Calculated properties

The etch step (*O)3SiF + HF(g) → (*O)2SiF2 + *OH (HF breaking the Si-O back bond, with a neighbouring group of the surface as the proton's relay) on α-quartz SiO₂ (101̄0) slab, vicinal silanol coverage 7.6 nm⁻² (simulation cell of 1.31 nm²) was studied in transition-state theory on HSE06-D3(BJ)//r2SCAN+rVV10 with a ωB97M-V cluster correction (remark: r2SCAN+rVV10 missed its lab check on barriers), where its log10(r/s⁻¹) for barrier crossing per vacant site from the gas at 1 Torr and 25 °C equals -18.8, its log10(r/s⁻¹) for barrier crossing per vacant site from the gas at 1 Torr and 250 °C equals -10.0, its log10(r/s⁻¹) for barrier crossing per vacant site from the gas at 1 Torr and 600 °C equals -5.3, its base-10 logarithm of the first-order rate constant in s⁻¹ for reaction of the adsorbed reactant at 25 °C equals -18.8, its base-10 logarithm of the first-order rate constant in s⁻¹ for reaction of the adsorbed reactant at 250 °C equals -5.6 and its base-10 logarithm of the first-order rate constant in s⁻¹ for reaction of the adsorbed reactant at 600 °C equals 1.4.